First-principles data

[DFT (LDA)] SnPt2S3Se3 (space group P3m1), ε_biax = -0.8% in the (0001) plane: hole mass (harmonic mean over directions) = 0.711 m_e
[PET-OMat-S (machine-learned potential)] AuPd4 (space group R-3m): bulk modulus = 156 GPa
[hybrid DFT (HSE06)] Sn4SO7 (space group R3), [0001]–[1-100] shear strain: +1.5%: mean distance to the nearest neighbour = 2.107 Å, shortest distance from S to its first shell of neighbours = 2.380 Å, longest distance from S to its first shell of neighbours = 2.381 Å
[PET-MAD-S 1.6 (machine-learned potential)] RbKPb2Sb2 (space group P3m1): lowest optical phonon at the zone centre (negative if imaginary) = 30.37 cm⁻¹
[MACE-MPA-0 (machine-learned potential)] CoNi3Ge2Si2 (space group Pm): lowest optical phonon at the zone centre (negative if imaginary) = 122.8 cm⁻¹
[DFT (r2SCAN)] LaAu2ZnSb (space group P4/nmm) (remark: doubtful): density of states within about 0.2 eV of the Fermi level = 0.328 states/eV per atom
[optB88-vdW] Ti3HfC4 (space group Cmmm), -2% biaxial strain in the (001) plane: computed band gap = 0.00 eV
[DFT (r2SCAN)] HgAsSb (space group P3m1), +1% biaxial strain in the (0001) plane: volume = 27.3 Å³ per atom
[MACE-MPA-0 (machine-learned potential)] NiHgC6N6 (space group Fm-3m): volume = 22.1 Å³ per atom
[DFT-PBEsol] Hf5C4Se (space group R-3m): formation energy = -1.05 eV per atom
[sX-LDA] HfPt2S2Se4 (space group P3m1), -1.6% biaxial strain in the (0001) plane: computed smallest direct gap = 1.293 eV
[DFT-PBEsol] Fe3Ni2 (space group P-3m1): computed band gap = 0.00 eV